Relaxed structures from a DFT study of interstitial Ta in Al8SbAs7 (F-43m)

They can include metastable forms and reference structures, such as a clean host or a free molecule. Learned potentials proposed many of the starting structures, and made any amorphous part.

A periodic cell (Al32As28Sb4Ta, net moment 1 μB), relaxed in HSE06:
65
Lattice="0 11.485 0 -11.485 0 0 0 0 11.485" pbc="T T T"
Al -4.307 1.423 1.412
Al -1.456 4.321 1.397
Al -10.056 7.161 1.435
Al -7.203 10.061 1.409
Al -10.003 1.483 1.474
Al -7.249 4.219 1.497
Al -4.259 7.21 1.474
Al -1.501 9.985 1.484
As -0.085 2.823 2.817
As -5.715 2.865 2.846
As -5.727 8.646 2.823
As -8.618 5.726 2.86
As -2.866 5.738 2.862
As -11.472 8.619 2.851
As -8.627 11.475 2.855
As -2.885 11.476 2.862
Al -10.035 4.137 4.121
Al -7.243 1.508 4.197
Al -1.475 7.245 4.225
Al -1.458 1.401 4.318
Al -4.3 4.292 4.293
Al -7.085 7.221 4.253
Al -10.057 10.037 4.308
Al -4.259 9.995 4.259
As -11.477 0 5.731
Sb -5.785 0 5.726
As -8.61 2.879 5.689
As -2.864 2.87 5.731
Sb -11.454 5.746 5.721
Ta -8.568 5.737 5.732
As -5.664 5.75 5.721
As -8.617 8.614 5.743
As -2.865 8.608 5.732
Al -10.047 1.448 7.149
Al -1.455 10.073 7.148
Al -4.261 1.481 7.202
Al -1.47 4.244 7.226
Al -7.054 4.257 7.216
Al -4.3 7.178 7.178
Al -10.034 7.348 7.329
Al -7.249 9.975 7.252
As -8.628 0.007 8.602
As -2.882 0.007 8.596
As -5.73 2.823 8.647
As -11.465 2.87 8.6
As -2.864 5.739 8.601
As -8.609 5.78 8.591
As -5.715 8.625 8.605
As -0.083 8.652 8.644
Al -1.495 1.499 9.97
Al -10.047 4.321 10.022
Al -4.261 4.267 9.989
Al -7.242 7.272 9.962
Al -10.003 9.995 9.987
Al -4.307 10.058 10.047
Al -7.208 1.407 10.064
Al -1.457 7.151 10.069
Sb -0.018 -0.001 11.47
As -8.628 2.869 11.463
As -2.881 2.873 11.463
As -11.477 5.738 11.471
Sb -5.785 5.742 11.47
As -8.627 8.614 11.48
As -2.884 8.607 11.478
As -5.747 11.48 11.476

A periodic cell (Al32As28Sb4Ta, charge -1), relaxed in HSE06:
65
Lattice="0 11.485 0 -11.485 0 0 0 0 11.485" pbc="T T T"
As -8.6 2.87 0
As -2.86 2.87 0.013
As -11.467 5.736 0.007
Al -1.437 4.311 1.433
Al -10.028 7.173 1.427
Al -7.158 10.064 1.43
Al -4.3 1.413 1.456
Al -9.978 1.469 1.484
Al -7.219 4.258 1.485
Al -4.226 7.232 1.494
Al -1.492 9.977 1.512
As -11.442 2.9 2.843
As -2.84 0.01 2.863
As -5.716 2.894 2.851
As -8.6 5.744 2.873
As -2.86 5.731 2.873
As -11.437 8.616 2.853
As -5.766 8.581 2.854
As -8.594 11.482 2.869
Al -7.213 1.523 4.22
Al -1.476 7.257 4.213
Al -4.273 9.946 4.176
Al -1.324 1.473 4.275
Al -9.978 4.259 4.273
Al -4.299 4.29 4.33
Al -7.168 7.156 4.332
Al -10.032 10.043 4.318
As -11.404 0.003 5.742
Sb -5.749 0.034 5.705
Ta -2.807 0.003 5.741
As -8.593 2.874 5.746
As -2.841 2.882 5.735
As -5.715 5.746 5.746
Sb -0.017 5.745 5.737
As -8.587 8.611 5.742
As -2.812 8.63 5.707
Al -4.269 7.207 7.145
Al -10.031 1.426 7.187
Al -7.158 4.313 7.164
Al -9.976 7.22 7.215
Al -7.196 10.003 7.225
Al -1.29 10.002 7.231
Al -4.277 1.565 7.279
Al -1.492 4.233 7.252
As -8.586 0.002 8.617
As -2.813 0.036 8.599
As -11.438 2.891 8.613
As -5.766 2.889 8.646
As -8.588 5.747 8.608
As -2.859 5.758 8.611
As -5.695 8.63 8.597
As -11.437 8.567 8.661
Al -1.476 1.529 9.971
Al -4.225 4.249 9.995
Al -7.203 7.256 9.972
Al -9.975 10.013 10.008
Al -4.269 10.082 10.022
Al -7.167 1.411 10.073
Al -10.028 4.317 10.056
Al -1.438 7.155 10.074
Sb -0.017 0.005 11.483
Sb -5.727 5.755 11.473
As -8.587 8.62 11.482
As -2.859 8.618 11.472
As -5.715 11.482 11.482

A periodic cell (Al32As28Sb4Ta, charge +5), relaxed in HSE06:
65
Lattice="0 11.485 0 -11.485 0 0 0 0 11.485" pbc="T T T"
As -2.902 2.892 0.047
Sb -5.747 5.744 0.034
As -8.604 8.601 0.031
Al -1.453 4.554 1.449
Al -10.066 7.189 1.437
Al -7.19 10.058 1.439
Ta -1.462 1.447 1.46
Al -9.845 1.521 1.508
Al -4.553 1.45 1.458
Al -7.256 4.256 1.496
Al -4.262 7.253 1.5
Al -1.522 9.849 1.519
As -8.604 5.781 2.841
As -5.78 8.603 2.849
As -2.91 0.031 2.907
As -5.787 2.915 2.921
As -0.05 2.893 2.9
As -2.922 5.776 2.919
As -11.467 8.616 2.897
As -8.626 11.459 2.893
Al -7.256 1.485 4.258
Al -4.346 4.335 4.343
Al -7.185 7.18 4.335
Al -1.502 7.252 4.259
Al -10.057 10.046 4.337
Al -9.834 4.385 4.38
Al -4.383 9.838 4.381
Al -1.462 1.45 4.55
Sb -5.749 0.025 5.746
Sb -0.036 5.744 5.745
As -8.622 8.621 5.738
As -8.606 2.84 5.773
As -2.923 2.915 5.784
As -5.758 5.756 5.755
As -2.851 8.603 5.777
As -11.474 11.466 5.776
Al -10.065 1.432 7.186
Al -7.181 4.329 7.178
Al -9.978 7.228 7.223
Al -4.338 7.18 7.182
Al -7.231 9.978 7.229
Al -1.442 10.058 7.188
Al -4.26 1.485 7.254
Al -1.498 4.256 7.253
As -8.601 0.032 8.598
As -5.776 2.84 8.603
As -11.456 2.903 8.614
As -8.613 5.746 8.61
As -2.844 5.781 8.601
As -5.741 8.621 8.619
As -0.033 8.601 8.601
As -2.895 11.459 8.623
Al -1.511 1.521 9.843
Al -4.384 4.386 9.831
Al -9.833 9.836 9.83
Al -10.045 4.343 10.042
Al -7.226 7.228 9.976
Al -7.189 1.432 10.062
Al -1.44 7.189 10.063
Al -4.34 10.047 10.055
Sb -11.431 11.417 11.427
As -8.617 2.903 11.453
As -11.464 5.778 11.461
As -2.9 8.616 11.465
As -5.78 11.466 11.471

A periodic cell (Al32As28Sb4Ta, charge +4, net moment 1 μB), relaxed in HSE06:
65
Lattice="0 11.485 0 -11.485 0 0 0 0 11.485" pbc="T T T"
As -2.963 2.884 0.047
Sb -5.744 5.736 0.024
As -8.609 8.605 0.023
Al -1.444 4.496 1.442
Al -10.071 7.192 1.439
Al -7.197 10.056 1.442
Al -9.906 1.532 1.488
Al -4.545 1.461 1.453
Ta -1.457 1.458 1.455
Al -7.255 4.253 1.494
Al -4.27 7.245 1.504
Al -1.494 9.851 1.49
As -8.597 5.787 2.838
As -2.905 0.015 2.901
As -5.793 2.912 2.927
As -2.909 5.765 2.906
As -11.473 8.608 2.908
As -5.777 8.61 2.858
As -8.641 11.476 2.875
As -0.05 2.885 2.962
Al -7.265 1.482 4.26
Al -4.341 4.334 4.338
Al -9.85 4.368 4.344
Al -7.182 7.186 4.332
Al -1.507 7.245 4.267
Al -4.34 9.886 4.338
Al -10.058 10.053 4.33
Al -1.455 1.462 4.542
Sb -5.743 0.022 5.74
Sb -0.026 5.737 5.741
As -8.623 8.624 5.736
As -8.613 2.849 5.77
As -2.93 2.912 5.79
As -5.757 5.758 5.754
As -2.86 8.609 5.775
As -11.479 11.463 5.779
Al -10.069 1.433 7.185
Al -7.181 4.328 7.178
Al -9.983 7.231 7.222
Al -4.335 7.186 7.179
Al -7.222 9.98 7.219
Al -1.444 10.056 7.194
Al -4.264 1.483 7.262
Al -1.497 4.253 7.251
As -8.585 0.037 8.583
As -5.773 2.849 8.611
As -11.459 2.9 8.621
As -8.612 5.75 8.61
As -2.841 5.787 8.594
As -5.739 8.624 8.62
As -0.025 8.605 8.606
As -2.878 11.476 8.638
Al -4.346 4.368 9.848
Al -9.835 9.87 9.833
Al -1.491 1.532 9.902
Al -10.047 4.344 10.044
Al -7.224 7.23 9.981
Al -7.188 1.433 10.066
Al -1.441 7.192 10.068
Al -4.333 10.053 10.055
Sb -11.432 11.36 11.428
As -8.624 2.9 11.457
As -11.471 5.772 11.468
As -2.911 8.608 11.47
As -5.782 11.463 11.476

A periodic cell (Al32As28Sb4Ta, charge +3, net moment 2 μB), relaxed in DD-RSH-CAM:
65
Lattice="0 11.485 0 -11.485 0 0 0 0 11.485" pbc="T T T"
Sb -5.767 5.727 0.017
As -2.967 2.925 0.107
As -8.568 8.526 0.107
Al -4.372 1.385 1.462
Al -9.98 1.514 1.489
Al -7.261 4.233 1.498
Al -1.429 4.331 1.459
Al -10.109 7.122 1.462
Al -4.277 7.216 1.504
Al -1.557 9.936 1.495
Al -7.162 10.064 1.459
As -0.024 2.848 2.865
As -5.759 2.861 2.863
As -8.633 5.736 2.863
As -2.893 5.725 2.868
As -5.768 8.601 2.868
As -0.02 8.611 2.87
As -8.646 11.47 2.865
As -2.883 11.474 2.87
Al -7.228 1.464 4.225
Al -10.029 4.266 4.225
Al -1.505 7.195 4.232
Al -4.299 9.989 4.232
Al -1.48 1.445 4.3
Al -4.343 4.307 4.293
Al -7.187 7.151 4.293
Al -10.05 10.014 4.301
As -8.551 2.943 5.67
As -2.901 2.872 5.707
As -5.762 5.732 5.727
As -2.974 8.52 5.688
As -8.622 8.592 5.707
Sb -0.02 5.732 5.765
Sb -5.762 11.474 5.765
As -0.021 11.473 5.753
Al -9.959 1.536 7.011
Al -1.565 9.929 7.009
Al -4.26 1.516 7.206
Al -1.549 4.229 7.207
Al -7.162 4.332 7.188
Al -4.368 7.126 7.197
Al -9.978 7.234 7.206
Al -7.265 9.945 7.207
As -0.018 2.824 8.599
As -5.763 2.852 8.608
As -8.642 5.73 8.608
As -2.884 5.73 8.613
As -5.764 8.609 8.613
As -0.028 8.64 8.596
As -8.669 11.476 8.599
As -2.854 11.466 8.596
Ta -0.021 11.472 8.662
Al -1.687 1.654 10.044
Al -4.295 4.258 9.979
Al -7.236 7.199 9.98
Al -9.838 9.807 10.044
Al -7.192 1.444 10.064
Al -10.05 4.301 10.064
Al -1.482 7.158 10.069
Al -4.336 10.011 10.069
As -8.627 2.866 11.466
As -0.023 5.729 11.459
As -2.909 8.585 11.474
As -5.765 11.471 11.459
Sb -0.029 11.464 11.469

A periodic cell (Al32As28Sb4Ta, charge +2, net moment 3 μB), relaxed in DD-RSH-CAM:
65
Lattice="0 11.485 0 -11.485 0 0 0 0 11.485" pbc="T T T"
As -5.729 0.01 0.027
As -2.847 2.873 0.006
As -11.471 5.752 0.027
As -8.609 8.635 0.006
Al -4.279 1.449 1.423
Al -7.323 4.158 1.388
Al -1.427 4.3 1.426
Al -10.032 7.203 1.423
Al -4.135 7.347 1.385
Al -7.181 10.055 1.426
Al -10.007 1.474 1.521
Al -1.456 10.026 1.516
As -8.592 0.002 2.881
As -2.868 0.016 2.877
As -11.479 2.889 2.881
As -5.716 2.917 2.884
As -2.896 5.736 2.89
As -8.565 5.766 2.884
Ta -5.724 5.757 2.9
As -11.465 8.613 2.877
As -5.745 8.585 2.89
Al -1.397 1.413 4.307
Al -7.245 1.516 4.268
Al -9.965 4.236 4.268
Al -1.495 7.266 4.267
Al -4.216 9.986 4.267
Al -10.068 10.085 4.307
Al -4.177 4.196 4.473
Al -7.286 7.304 4.473
Sb -5.732 0.007 5.719
Sb -11.475 5.75 5.719
As -5.727 5.755 5.748
As -11.472 0.01 5.756
As -2.786 2.797 5.83
As -8.61 2.872 5.769
As -2.847 8.634 5.765
As -8.684 8.696 5.83
Al -10.048 1.433 7.193
Al -7.183 4.298 7.184
Al -4.275 7.206 7.182
Al -1.413 10.068 7.19
Al -4.264 1.463 7.269
Al -1.449 4.274 7.266
Al -10.018 7.218 7.269
Al -7.207 10.032 7.266
As -8.601 0.021 8.626
As -11.46 2.88 8.626
As -5.738 2.884 8.623
As -8.597 5.743 8.623
As -2.862 5.76 8.62
As -11.483 8.625 8.625
As -5.721 8.62 8.62
As -2.857 11.484 8.625
Al -1.476 1.498 9.99
Al -4.207 4.229 9.989
Al -1.397 7.167 10.047
Al -7.253 7.275 9.989
Al -9.984 10.006 9.99
Al -4.315 10.085 10.047
Al -7.15 1.418 10.051
Al -10.063 4.331 10.051
As -8.669 2.813 11.434
As -2.79 8.692 11.424
Sb -11.472 0.009 11.48
Sb -5.733 5.749 11.46

A periodic cell (Al32As28Sb4Ta, charge +1, net moment 2 μB), relaxed in DD-RSH-CAM:
65
Lattice="0 11.485 0 -11.485 0 0 0 0 11.485" pbc="T T T"
As -5.731 0.013 0.029
As -2.846 2.873 0.004
As -11.468 5.75 0.03
As -8.608 8.636 0.004
Al -4.278 1.454 1.436
Al -7.32 4.161 1.443
Al -1.42 4.292 1.437
Al -10.027 7.203 1.436
Al -7.189 10.061 1.437
Al -10.007 1.475 1.516
Al -4.154 7.327 1.474
Al -1.467 10.014 1.512
As -8.606 0.005 2.882
As -2.855 0.021 2.876
As -11.476 2.875 2.882
As -5.712 2.903 2.88
As -2.85 5.726 2.886
As -8.578 5.77 2.88
Ta -5.72 5.761 2.901
As -11.46 8.626 2.876
As -5.755 8.631 2.886
Al -1.399 1.418 4.314
Al -7.242 1.518 4.251
Al -9.963 4.24 4.251
Al -1.486 7.264 4.252
Al -4.217 9.995 4.252
Al -10.064 10.082 4.314
Al -4.16 4.205 4.406
Al -7.276 7.321 4.407
Sb -5.733 0.009 5.718
Sb -11.472 5.748 5.718
As -5.726 5.756 5.721
As -11.473 0.009 5.764
As -2.801 2.808 5.82
As -8.606 2.875 5.759
As -2.85 8.631 5.752
As -8.674 8.68 5.82
Al -10.042 1.439 7.19
Al -7.17 4.311 7.166
Al -4.286 7.195 7.163
Al -1.421 10.06 7.189
Al -4.266 1.468 7.268
Al -1.456 4.275 7.26
Al -10.013 7.215 7.268
Al -7.207 10.025 7.26
As -8.597 0.022 8.625
As -11.46 2.884 8.625
As -5.739 2.891 8.622
As -8.59 5.742 8.622
As -2.866 5.761 8.618
As -5.72 8.615 8.618
As -0.004 8.617 8.629
As -2.865 11.478 8.629
Al -1.479 1.497 9.988
Al -4.217 4.24 10.001
Al -7.241 7.264 10
Al -9.985 10.003 9.988
Al -7.149 1.427 10.058
Al -10.054 4.332 10.058
Al -1.41 7.164 10.063
Al -4.318 10.071 10.063
As -8.655 2.826 11.449
Sb -11.477 0.004 11.478
Sb -5.74 5.742 11.481
As -2.824 8.658 11.456

A periodic cell (Al32As28Sb4Ta, net moment 1 μB), relaxed in DD-RSH-CAM:
65
Lattice="0 11.485 0 -11.485 0 0 0 0 11.485" pbc="T T T"
Al -4.307 1.423 1.412
Al -1.456 4.321 1.397
Al -10.055 7.161 1.436
Al -7.204 10.061 1.408
Al -10.002 1.483 1.475
Al -7.25 4.219 1.499
Al -4.258 7.21 1.474
Al -1.501 9.985 1.484
As -0.086 2.823 2.817
As -5.714 2.865 2.846
As -5.726 8.648 2.821
As -8.617 5.728 2.864
As -2.866 5.738 2.862
As -11.471 8.619 2.851
As -8.627 11.475 2.855
As -2.884 11.476 2.862
Al -10.037 4.137 4.121
Al -7.244 1.51 4.198
Al -1.476 7.245 4.225
Al -1.458 1.401 4.319
Al -4.301 4.293 4.293
Al -7.083 7.223 4.251
Al -10.056 10.036 4.308
Al -4.258 9.996 4.259
As -11.476 0 5.731
Sb -5.787 0 5.726
As -8.608 2.883 5.691
As -2.865 2.87 5.731
Sb -11.455 5.746 5.721
Ta -8.568 5.738 5.732
As -5.668 5.75 5.721
As -8.616 8.61 5.741
As -2.866 8.608 5.732
Al -10.046 1.448 7.149
Al -1.455 10.073 7.148
Al -4.262 1.48 7.202
Al -1.472 4.243 7.227
Al -7.052 4.255 7.217
Al -4.301 7.178 7.177
Al -10.036 7.348 7.329
Al -7.25 9.973 7.252
As -8.628 0.007 8.602
As -2.881 0.007 8.595
As -5.73 2.821 8.649
As -11.465 2.87 8.6
As -2.865 5.74 8.601
As -8.608 5.778 8.587
As -5.714 8.625 8.604
As -0.084 8.652 8.645
Al -1.495 1.5 9.969
Al -10.046 4.321 10.021
Al -4.261 4.266 9.989
Al -7.243 7.272 9.96
Al -10.002 9.994 9.986
Al -4.307 10.058 10.047
Al -7.209 1.406 10.065
Al -1.457 7.15 10.069
Sb -0.018 -0.001 11.47
As -8.628 2.869 11.464
As -2.881 2.874 11.463
As -11.475 5.738 11.471
Sb -5.787 5.743 11.47
As -8.627 8.613 11.48
As -2.884 8.607 11.478
As -5.747 11.48 11.476

A periodic cell (Al32As28Sb4Ta, charge -1), relaxed in DD-RSH-CAM:
65
Lattice="0 11.485 0 -11.485 0 0 0 0 11.485" pbc="T T T"
As -8.6 2.87 0
As -2.86 2.869 0.013
As -11.467 5.736 0.007
Al -1.437 4.311 1.432
Al -10.028 7.173 1.427
Al -7.158 10.064 1.431
Al -4.299 1.413 1.457
Al -9.978 1.469 1.484
Al -7.22 4.258 1.485
Al -4.226 7.232 1.494
Al -1.493 9.977 1.514
As -11.44 2.902 2.841
As -2.839 0.012 2.868
As -5.716 2.894 2.85
As -8.6 5.744 2.874
As -2.86 5.731 2.874
As -11.436 8.617 2.853
As -5.767 8.58 2.854
As -8.594 11.482 2.87
Al -7.214 1.524 4.219
Al -1.477 7.259 4.214
Al -4.274 9.944 4.174
Al -1.322 1.476 4.272
Al -9.977 4.259 4.274
Al -4.299 4.288 4.33
Al -7.168 7.155 4.333
Al -10.033 10.044 4.319
As -11.41 0.004 5.742
Sb -5.748 0.035 5.705
Ta -2.807 0.003 5.74
As -8.593 2.873 5.747
As -2.84 2.877 5.733
As -5.714 5.746 5.746
Sb -0.018 5.745 5.737
As -8.587 8.612 5.742
As -2.811 8.635 5.709
Al -4.268 7.207 7.145
Al -10.032 1.426 7.186
Al -7.157 4.313 7.164
Al -9.975 7.219 7.215
Al -7.196 10.002 7.226
Al -1.288 10 7.234
Al -4.278 1.566 7.281
Al -1.493 4.231 7.252
As -8.587 0.002 8.616
As -2.813 0.034 8.594
As -11.437 2.891 8.612
As -5.767 2.889 8.648
As -8.587 5.746 8.608
As -2.859 5.758 8.61
As -5.695 8.63 8.597
As -11.436 8.566 8.663
Al -1.477 1.529 9.969
Al -4.225 4.249 9.995
Al -7.203 7.256 9.972
Al -9.974 10.013 10.009
Al -4.269 10.082 10.021
Al -7.168 1.41 10.073
Al -10.028 4.317 10.056
Al -1.438 7.154 10.075
Sb -0.019 0.005 11.483
Sb -5.727 5.755 11.472
As -8.587 8.62 11.482
As -2.859 8.619 11.472
As -5.713 11.482 11.483

A periodic cell (Al32As28Sb4Ta, charge +5), relaxed in DD-RSH-CAM:
65
Lattice="0 11.485 0 -11.485 0 0 0 0 11.485" pbc="T T T"
As -2.904 2.895 0.047
Sb -5.746 5.743 0.035
As -8.604 8.601 0.032
Al -1.453 4.551 1.449
Al -10.068 7.189 1.437
Al -7.19 10.059 1.439
Ta -1.462 1.447 1.46
Al -9.849 1.523 1.509
Al -4.55 1.45 1.459
Al -7.257 4.254 1.496
Al -4.26 7.253 1.5
Al -1.523 9.854 1.52
As -8.604 5.781 2.84
As -5.78 8.603 2.848
As -2.913 0.03 2.91
As -5.786 2.915 2.921
As -0.05 2.896 2.902
As -2.922 5.775 2.919
As -11.467 8.617 2.897
As -8.627 11.459 2.892
Al -7.257 1.485 4.256
Al -4.346 4.335 4.343
Al -7.185 7.18 4.334
Al -1.502 7.253 4.258
Al -10.058 10.047 4.337
Al -9.836 4.382 4.377
Al -4.38 9.839 4.378
Al -1.462 1.45 4.547
Sb -5.748 0.025 5.746
Sb -0.037 5.743 5.744
As -8.621 8.621 5.738
As -8.606 2.839 5.773
As -2.924 2.915 5.784
As -5.758 5.757 5.756
As -2.851 8.603 5.778
As -11.474 11.466 5.776
Al -10.066 1.432 7.186
Al -7.18 4.328 7.177
Al -9.978 7.229 7.223
Al -4.337 7.18 7.182
Al -7.231 9.978 7.229
Al -1.442 10.059 7.187
Al -4.259 1.486 7.255
Al -1.499 4.254 7.254
As -8.601 0.033 8.598
As -5.776 2.839 8.603
As -11.455 2.902 8.614
As -8.612 5.745 8.61
As -2.843 5.781 8.601
As -5.74 8.621 8.619
As -0.034 8.601 8.601
As -2.894 11.459 8.624
Al -1.511 1.523 9.846
Al -4.381 4.383 9.833
Al -9.832 9.836 9.83
Al -10.045 4.343 10.042
Al -7.226 7.228 9.976
Al -7.189 1.432 10.063
Al -1.44 7.189 10.065
Al -4.34 10.047 10.055
Sb -11.429 11.415 11.425
As -8.617 2.903 11.452
As -11.463 5.778 11.46
As -2.899 8.617 11.465
As -5.779 11.466 11.471

A periodic cell (Al32As28Sb4Ta, charge +4, net moment 1 μB), relaxed in DD-RSH-CAM:
65
Lattice="0 11.485 0 -11.485 0 0 0 0 11.485" pbc="T T T"
As -2.964 2.887 0.046
Sb -5.743 5.736 0.025
As -8.608 8.604 0.024
Al -1.444 4.495 1.442
Al -10.072 7.192 1.439
Al -7.196 10.056 1.442
Al -9.908 1.533 1.49
Al -4.542 1.459 1.454
Ta -1.456 1.459 1.454
Al -7.255 4.251 1.495
Al -4.269 7.246 1.505
Al -1.497 9.855 1.493
As -8.597 5.788 2.837
As -2.908 0.013 2.904
As -5.792 2.911 2.927
As -2.909 5.764 2.906
As -11.473 8.609 2.907
As -5.778 8.61 2.858
As -8.642 11.476 2.874
As -0.05 2.888 2.963
Al -7.266 1.483 4.259
Al -4.342 4.334 4.339
Al -9.85 4.366 4.34
Al -7.182 7.186 4.332
Al -1.507 7.246 4.266
Al -4.338 9.886 4.336
Al -10.059 10.053 4.33
Al -1.456 1.46 4.539
Sb -5.743 0.022 5.74
Sb -0.027 5.737 5.74
As -8.622 8.624 5.736
As -8.613 2.848 5.77
As -2.93 2.911 5.789
As -5.757 5.758 5.754
As -2.86 8.609 5.776
As -11.479 11.463 5.779
Al -10.07 1.433 7.185
Al -7.18 4.327 7.178
Al -9.983 7.231 7.222
Al -4.335 7.186 7.179
Al -7.223 9.979 7.22
Al -1.444 10.056 7.194
Al -4.263 1.483 7.263
Al -1.498 4.252 7.252
As -8.585 0.039 8.582
As -5.772 2.849 8.611
As -11.459 2.9 8.621
As -8.612 5.75 8.609
As -2.84 5.788 8.594
As -5.739 8.624 8.62
As -0.026 8.605 8.606
As -2.877 11.476 8.639
Al -4.343 4.367 9.848
Al -9.834 9.869 9.832
Al -1.492 1.533 9.903
Al -10.046 4.344 10.044
Al -7.224 7.231 9.98
Al -7.188 1.433 10.067
Al -1.441 7.192 10.069
Al -4.333 10.053 10.056
Sb -11.43 11.358 11.426
As -8.624 2.9 11.457
As -11.471 5.772 11.468
As -2.91 8.609 11.47
As -5.782 11.463 11.476
